Computed values

Within r2SCAN + spin-orbit coupling, holes in Ag3(SeO4)F (P-43m, #215) (remark: The undoped crystal's own electrons and holes change the coefficient by 10 μV/K or more up to 10¹⁸ per cm³ at 600 K and up to 10²⁰ at 900 K, and the second set's often at heavier doping and lower temperature too. Those values, of which some even have their sign reversed, hang on the gap, and on giving electrons and holes the same relaxation time. r2SCAN usually makes a gap too narrow. HSE06 gives these bands a gap of 1.97 eV) is found to have a Seebeck coefficient at 900 K (doping 1e+18 per cm³) of -277 μV/K, a Seebeck coefficient at 900 K (doping 1e+19 per cm³) of 23 μV/K, a Seebeck coefficient at 900 K (doping 1e+20 per cm³) of 449 μV/K and a Seebeck coefficient at 900 K (doping 1e+21 per cm³) of 275 μV/K.
Within r²SCAN, double perovskite Ca2ScSbO6 is found to have an isochoric specific heat at 298 K of 0.564 J/(g K).
Within HSE06 + spin-orbit coupling, holes in Sr2NBr (R-3m) (remark: The holes are so heavy that they may hop rather than move in bands, which the calculation assumes) is found to have a Seebeck coefficient at 600 K (doping 1e+18 per cm³) of 926 μV/K, a Seebeck coefficient at 600 K (doping 1e+19 per cm³) of 728 μV/K, a Seebeck coefficient at 600 K (doping 1e+20 per cm³) of 529 μV/K and a Seebeck coefficient at 600 K (doping 1e+21 per cm³) of 332 μV/K.
Within r2SCAN+U+rVV10, VN2F4 (P2/m, #10) is found to have a volume of 14.8 Å³/atom.
Holes in InCl (indium(I) chloride) (Cmcm, #63) was studied in r2SCAN + spin-orbit coupling, where its Seebeck coefficient at 900 K (doping 1e+18 per cm³) equals 583 μV/K, its Seebeck coefficient at 900 K (doping 1e+19 per cm³) equals 391 μV/K, its Seebeck coefficient at 900 K (doping 1e+20 per cm³) equals 197 μV/K and its Seebeck coefficient at 900 K (doping 1e+21 per cm³) equals 45 μV/K.
Electrons in Ta2O5 (C2) was studied in HSE06 + spin-orbit coupling, where its highest power factor over relaxation time (300 K) equals 10 ×10¹⁰ W/(m K² s), its highest power factor over relaxation time (600 K) equals 33 ×10¹⁰ W/(m K² s) and its highest power factor over relaxation time (900 K) equals 53 ×10¹⁰ W/(m K² s).
Rb2ZnCl4 (rubidium tetrachlorozincate) (Pnma, #62) was studied in r2SCAN and r2SCAN+rVV10, where its electronic permittivity equals 2.55, its ionic permittivity equals 5.81, its refractive index equals 1.60, its birefringence equals 0.022, its reflectance below the gap equals 0.053 and its electronic polarisability equals 16.7 Å³ per formula unit.
Sr3SbN (P63/mmc, #194) was studied in r2SCAN+rVV10, where its mean phonon frequency (Sr) equals 121 cm-1, its mean phonon frequency (Sb) equals 79 cm-1 and its mean phonon frequency (N) equals 385 cm-1.
MoFe2B4 (Immm, #71) was studied in r²SCAN, where its vibrational free energy (50 K) equals 82 meV/atom, its vibrational free energy (100 K) equals 81 meV/atom, its vibrational free energy (200 K) equals 75 meV/atom, its vibrational free energy (298 K) equals 64 meV/atom, its vibrational free energy (600 K) equals -5 meV/atom and its vibrational free energy (1000 K) equals -150 meV/atom.
Holes in CaZrGeO5 (P-1, #2) was studied in HSE06 + spin-orbit coupling, where its Seebeck coefficient at 900 K (doping 1e+18 per cm³) equals 837 μV/K, its Seebeck coefficient at 900 K (doping 1e+19 per cm³) equals 638 μV/K, its Seebeck coefficient at 900 K (doping 1e+20 per cm³) equals 440 μV/K and its Seebeck coefficient at 900 K (doping 1e+21 per cm³) equals 241 μV/K.
YSc6S8 (Fm-3m, #225) was studied in r²SCAN, where its phonon energy below which half of the resistivity at 77 K lies equals 17 meV.
Within r2SCAN + spin-orbit coupling, electrons in AlVO4 (aluminium vanadate) (I-4, #82) is found to have a Seebeck coefficient at 600 K (doping 1e+18 per cm³) of -832 μV/K, a Seebeck coefficient at 600 K (doping 1e+19 per cm³) of -633 μV/K, a Seebeck coefficient at 600 K (doping 1e+20 per cm³) of -435 μV/K and a Seebeck coefficient at 600 K (doping 1e+21 per cm³) of -236 μV/K.